compound; system; theory; remark; result
Si3N4/Al0.25Ga0.75N (polar faces); "N atom (bonded to 4 Si at 1.69 to 1.85 Å; 4.3 Å from the defect's centre; 3.4 Å into the amorphous Si3N4 from the interface at the N face (000-1) of Al0.25Ga0.75N) at an N vacancy (charge +3; 0.8 Å into the Al0.25Ga0.75N from the interface at the N face (000-1) of Al0.25Ga0.75N) in a stack"; HSE06 ΔSCF; "atoms' shifts narrowly missed their lab check; one small model of the interface; includes this model's interface dipole"; N 1s XPS peak shift towards higher binding energy from the mean peak position inside defect-free Al0.25Ga0.75N 1.85 eV
(101) surface of α-cristobalite SiO2 with a single-silanol density of 4.9 nm⁻²; "N atom (in C6H20N4Ta; bonded to 2 C and Ta; accepting an H bond from O) of the adsorbed product of the step O-Ta(NMe2)4* + NH3 → O-Ta(NH2)(NMe2)3* + HNMe2 (earlier: Ta(NMe2)5 binds at O-H and loses NMe2 as HNMe2), adsorbed at an areal density of 0.61/nm²"; HSE06 ΔSCF on r2SCAN+rVV10 geometries; "not checked against measurements; the product may have lower forms"; core-level N 1s binding-energy shift relative to N bonded to 2 C and Ta in gaseous Ta(NMe2)5, a mean over 5 such atoms 1.29 eV
bare Ru(0001) surface; N atom (bonded to 2 C and Ta) of intact adsorbed Ta(NtBu)(NEt2)3, adsorbed at an areal density of 0.63/nm²; PBEsol ΔSCF on r2SCAN+rVV10 geometries; not checked against measurements; core-level N 1s binding-energy shift (relative to N bonded to 2 C and Ta in gaseous Ta(NtBu)(NEt2)3, after adding the adsorbate-free surface's work function) 0.04 eV
GaN; In–Mg defect pair (In_Ga–Mg_Ga), charge -1, atom: N with 2 Ga at 1.89 Å, 1 Mg at 2.02 Å and 1 In at 2.08 Å, 2.0 Å from the defect; r2SCAN ΔSCF; such values missed their lab check; "N 1s BE shift vs. pristine crystal -1.19 eV; N 1s BE shift due to initial-state effects, relative to the perfect lattice -1.25 eV; final-state contribution to the N 1s core-level shift relative to the perfect crystal 0.06 eV"
bare m-HfO2(-111) surface; "N atom (in C6H18N3Sn; bonded to 2 C and Sn) of the adsorbed product of the step Sn(NMe2)4 → Sn(NMe2)3* + NMe2*, adsorbed at an areal density of 0.76/nm²"; PBEsol ΔSCF on r2SCAN+rVV10 geometries; "not checked against measurements; the product may have lower forms"; N 1s core-level shift relative to N bonded to 2 C and Sn in gas-phase Sn(NMe2)4 0.02 eV
Si(100)-(2×1) with two F atoms per dimer, one at each end; "N atom (in C2H6N; bonded to 2 C, and to Si of the surface) of reacted Sn(NMe2)4 (split into C6H18FN3Sn (with F from the slab, with no bond to the surface) and C2H6N (on Si)), adsorbed at an areal density of 0.85/nm²"; r2SCAN ΔSCF on r2SCAN+rVV10 geometries; "not checked against measurements; other products may be lower"; "N 1s core-level shift relative to N bonded to 2 C and Sn in gas-phase Sn(NMe2)4 0.64 eV; N 1s core-level shift in the initial-state approximation, referenced to N bonded to 2 C and Sn in gaseous tetrakis(dimethylamino)tin 1.96 eV; relaxation contribution to the N 1s BE shift relative to N bonded to 2 C and Sn in the free Sn(NMe2)4 molecule -1.32 eV"
bare Pd(111) surface; "N atom (in C6H18N3Ti; bonded to 2 C and Ti) of the adsorbed product of the step Ti(NMe2)4 → Ti(NMe2)3* + NMe2*, adsorbed at an areal density of 0.95/nm²"; PBEsol ΔSCF on r2SCAN+rVV10 geometries; "not checked against measurements; the product may have lower forms"; N 1s binding energy shift with respect to N bound to 2 C and one Ti in gas-phase TDMAT (work function of the adsorbate-free surface added) 0.27 eV
Si3N4/GaN (polar faces); "N atom (bonded to 1 H at 1.01 Å and 3 Ga at 1.95 to 1.96 Å; bonded to the added H; 6.2 Å into the GaN from the interface at the N face (000-1) of GaN) at interstitial H (charge +1; 5.2 Å into the GaN from the interface at the N face (000-1) of GaN) in a stack"; PBEsol ΔSCF on HSE06 geometries; "atoms' shifts narrowly missed their lab check; one small model of the interface"; "N 1s XPS peak shift towards higher binding energy from the mean peak position inside defect-free GaN 1.13 eV; initial-state contribution to the N 1s core-level shift relative to the mean line position inside defect-free GaN 0.76 eV; screening contribution to the N 1s core-level shift, referenced to the average inside the GaN without the defect 0.37 eV"
SiO2/Si3N4 interface; "N atom (bonded to 2 Si at 1.69 to 1.75 Å and 1 Al at 1.76 Å; bonded to the added Al; 3.0 Å into the amorphous Si3N4 from the interface) at a Si dangling bond (backed by three N) with Al in place of the Si (charge 0; 1.8 Å into the amorphous Si3N4 from the interface) in a stack"; r2SCAN ΔSCF on HSE06 geometries; "atoms' shifts narrowly missed their lab check; one small model of the interface"; ΔEB(N 1s) relative to the same atom in the defect-free system -0.36 eV